DFT results

Formula; Symmetry; Method; Bulk modulus [GPa]
Ta2NbGeSi5; C2; DFT-PBEsol; 189
MgZnAl intermetallic; P-62m; DFT-HSE06; 61
Pr2Ag2ZnHgGa4; C222; PET-OMat-S (machine-learned potential); 72
Ba2ZnIn3 intermetallic; Cm; DFT-PBEsol; 35
magnesium tin antimonide (MgSn2Sb2); Cmc21; DFT-r2SCAN; 29
ordered ScAl0.5Ga0.5; Fm-3m; PET-OMat-S (machine-learned potential); 76
Cs2RbAuC4N4; Cc; DFT-PBEsol; 14
Mg4PdGa intermetallic; I422; PET-OMat-S (machine-learned potential); 56
strontium magnesium gold silicide (SrMgAu2Si2); P-3m1; DFT-HSE06; 78
In2AlN2P; P3m1; DFT-PBEsol; 110
Hg4STe3; Cm; DFT-PBEsol; 45
Cd3SSeTe; Cm; DFT (LDA); 54
tantalum ruthenium germanide (TaRuGe); P-6m2; DFT-HSE06; 246
Y3Au2Ag; P4/mmm; PET-MAD-S 1.6 (machine-learned potential); 75
HfMo3S6Te2; P3m1; r²SCAN+D3(BJ); 51
Sc4Te7Se; Cm; DFT-r2SCAN; 54
Ba3OS2; P-3m1; DFT (LDA); 58
yttrium vanadium nitride (YVN2); P63/mmc; PET-OMat-S (machine-learned potential); 200
ordered RuGe0.5Si0.5; Fm-3m; DFT-PBEsol; 258
zirconium niobium arsenide (ZrNbAs); I4/mmm; DFT-PBEsol; 163
TiMo3; P4/mmm; DFT-PBEsol; 238
ordered Ge0.4Sn0.6; R3m; DFT-PBEsol; 49
calcium rhodium gallium nitride (Ca2RhGaN); P4/mmm; DFT-HSE06; 79
Na2BaSrBi2 intermetallic; P-4m2; PET-OMAD-S (machine-learned potential); 18
In4AlSb2P3; Cm; DFT-PBEsol; 58
Mo2IrRh intermetallic; Pmm2; PET-OMat-S (machine-learned potential); 271
GaBP2; P-4m2; DFT-PBEsol; 117
Hg8S6SeTe; R3m; PET-OMat-S (machine-learned potential); 45
SrYPt2Ga2; P-3m1; DFT-HSE06; 79
rubidium strontium osmium oxide (Rb2SrOsO6); Fm-3m; MACE-MPA-0 (machine-learned potential); 64
YScAg3 intermetallic; Cmcm; PET-MAD-S 1.6 (machine-learned potential); 74
ordered ZrAl0.5In0.5; Pmmm; PET-OMAD-S (machine-learned potential); 101